Calculated properties

PBEsol+D3 gives a (010)-oriented orthorhombic AISe surface (4.3 Å slab) (remark: doubtful: it includes the strain energy of another functional's geometry) a surface energy of 0.51 J/m².
r²SCAN gives Pd4Sn (space group Fdd2) a density of states within about 0.4 eV of the Fermi level of 0.543 states/eV per atom.
HSEsol predicts that tetragonal MgLa2 (space group P4/mmm) has a density of states within about 0.2 eV of the Fermi level of 0.969 states/eV per atom.
PBEsol gives orthorhombic CaInBr3 (space group Cmcm) a volume of 31.1 Å³ per atom.